Computed values

- interface between Ag(111) and orthorhombic perovskite-type LaInO₃(010): r2SCAN+rVV10 metal–substrate distance 1.94 Å
- Hf₀.₈Si₀.₂O₂ on a GaN substrate: r2SCAN with hybrid band edges (remark: a learned potential made the glass; this method failed a lab check: barrier for electrons) conduction band offset (insulator minus the semiconductor) 2.25 eV
- Mn2Fe3Ga3 [Pmmm]: DFT (r2SCAN) mass per unit volume 7.80 g/cm³, E_compound − E_competing phases 47 meV per atom, atomization energy per atom 3.76 eV/atom, electronic density of states at the Fermi level N(EF) 0.51 per eV per atom
- RuO₂(110)–monolayer ZrNCl interface: r2SCAN+rVV10 energy per unit area to separate the interface into unrelaxed slabs 0.310 J m-2, interlayer spacing at the contact 2.41 Å, contact work function 5.49 eV, vacuum level change (sheet-covered minus bare surface) -0.0982 eV
- FeNi(001) (P4/mmm) on a Ba₂HfS₄(001) (I4/mmm) substrate: r2SCAN+rVV10 (remark: this method failed a lab check: work of separation) interfacial work of separation 1.54 J m-2
- Sm₂O₂S(0001) (P3̄m1) on an AlP(111)A (F4̄3m) substrate: r2SCAN+rVV10 interfacial work of separation 1.97 J m-2, minimum interfacial distance 1.85 Å, interface dipole -1.34 eV
- Si(111) (Fd3̄m) on top of RbErO₂(101̄4) (R3̄m): r2SCAN+rVV10 with HSE06 band edges (remark: 4f levels left out) VBO (film − the substrate) 2.25 eV, CBO (film − the substrate) -1.73 eV
- tetragonal Sn₃Nb₄ [I4/mmm]: DFT (r2SCAN) volume 19.6 A^3/atom
- Ta₃B₂(111) (P4/mbm)/BeAl₂O₄(100) (Pnma) interface: r2SCAN+rVV10 with HSE06 band edges (remark: this method failed a lab check: a barrier's change between two metals on one substrate) electron barrier height 4.06 eV, hole barrier height 4.35 eV
- interface between Rh(111) and GeO₂(100) (rutile type): r2SCAN+rVV10 metal–substrate distance 1.93 Å
- YB₆(110) (Pm3̄m)/PbTiO₃(100) (Pm3̄m) interface: r2SCAN+rVV10 with HSE06 band edges (remark: this method failed a lab check: a barrier's change between two metals on one substrate) electron barrier height 0.173 eV, hole barrier height 2.53 eV
- P63/mmc Pt2Si3(10-10) on Pnma Sb2S3(100): r2SCAN+rVV10 (remark: this method failed a lab check: work of separation) interfacial work of separation 0.792 J m-2
- Cu(111) (Fm3̄m) on a BaMg₂P₂(0001) (P3̄m1) substrate: r2SCAN+rVV10 (remark: this method failed a lab check: work of separation) interfacial work of separation 1.43 J m-2
- W(110) (Im3̄m) on an AlGaAs₂(100) (P4̄m2) [zincblende (110)] substrate, fit 2: r2SCAN+rVV10 (remark: this method failed a lab check: work of separation) interfacial work of separation 2.91 J m-2
- LaAlO₃(112̄0) (R3̄c) on a RbTmO₂(101̄4) (R3̄m) substrate: r2SCAN+rVV10 interfacial work of separation 0.835 J m-2, minimum interfacial distance 2.31 Å, interface dipole 2.22 eV
- P63mc GaN(11-20) on R-3m Ba3As2O8(0001): r2SCAN+rVV10 interfacial work of separation 0.607 J m-2, minimum interfacial distance 2.07 Å, interface dipole 2.85 eV
- junction between AgNbO₃ and K₀.₅Ag₀.₅Nb₀.₇₅Sb₀.₂₅O₃, strained to AgNbO₃ (001): a dielectric-dependent hybrid + SOC (remark: this method failed a lab check: barrier for electrons) CBO (second layer − the first layer) 0.0481 eV
- LiH(100) (Fm3̄m) on top of LiF(100) (Fm3̄m): r2SCAN+rVV10 with HSE06 band edges VBO (film − the substrate) 4.89 eV, CBO (film − the substrate) -3.00 eV
- Ti₂O(101̄0) (P3̄m1)/Ca₂Si(100) (Pnma) interface: r2SCAN+rVV10 with HSE06 band edges (remark: this method failed a lab check: a barrier's change between two metals on one substrate) electron barrier height -0.0585 eV, hole barrier height 0.735 eV
- HfZrO₄(001) (P1̄) [baddeleyite (001)] on a Ca₂Ta₂O₇(100) (Fd3̄m) substrate: r2SCAN+rVV10 minimum interfacial distance 2.09 Å, interface dipole -0.648 eV
- P-3m1 Ba3MgNb2O9(01-11) on P-3m1 MgAl2C2(0001), fit 2: r2SCAN+rVV10 interfacial work of separation 1.87 J m-2, minimum interfacial distance 1.86 Å, interface dipole 0.00578 eV
- hexagonal Hg₆BaNa(303̄1) surface [P6̄m2]: DFT (r2SCAN) surface energy σ 0.35 J m-2
- Ru₂Si(010) (Pnma) on an InAs(110) (F4̄3m) substrate: r2SCAN+rVV10 minimum interfacial distance 2.38 Å, interface dipole 0.710 eV
- LiPb(112̄0) (R3̄m) on a CaI₂(0001) (P3̄m1) substrate: r2SCAN+rVV10 minimum interfacial distance 3.35 Å, interface dipole 0.366 eV
- Na(110) on LaAlO3(11−20) (rhombohedral perovskite structure): r2SCAN+rVV10 (remark: this method failed a lab check: a work of adhesion's change between two substrates) interfacial work of separation 0.580 J m-2, work of adhesion (capped at twice the metal surface energy) 0.526 J m-2, Young–Dupré contact angle 0 degrees
- TaBO₄(110) (I4₁/amd) on top of SnO₂(100) (P4₂/mnm): r2SCAN+rVV10 with HSE06 band edges VBO (film − the substrate) 0.432 eV, CBO (film − the substrate) 2.87 eV
- Fm-3m Tl2PtCl6(100) on P42/mnm SnO2(100), fit 2: r2SCAN+rVV10 interfacial work of separation 0.201 J m-2, minimum interfacial distance 2.78 Å, interface dipole -0.137 eV
- 1L-MoO₃/1L-BiOBr: r2SCAN+rVV10 with HSE06 band edges (remark: this method failed a lab check: barrier for holes) VBO (bottom layer − the top layer) 1.74 eV
- BeO(112̄0) (P6₃mc) on top of ErAuSn(110) (F4̄3m): r2SCAN+rVV10 with HSE06 band edges (remark: 4f levels left out) VBO (film − the substrate) -5.24 eV, CBO (film − the substrate) 4.33 eV
- TmIn₃(111) (Pm3̄m) on an InGaN₂(010) (Pmc2₁) [wurtzite (10-10)] substrate: r2SCAN+rVV10 minimum interfacial distance 2.18 Å, interface dipole -0.113 eV
- ZrN(100)–monolayer ZrS₃ interface: r2SCAN+rVV10 with HSE06 band edges (remark: the sheet didn't stay whole; this method failed a lab check: a barrier's change between two contacts, against spectra) electron barrier height 0.328 eV, hole barrier height 1.70 eV
- Bi₂Se₃(0001) (R3̄m) on a CaMg₂N₂(0001) (P3̄m1) substrate: r2SCAN+rVV10 interfacial work of separation 0.529 J m-2, minimum interfacial distance 2.82 Å, interface dipole 1.05 eV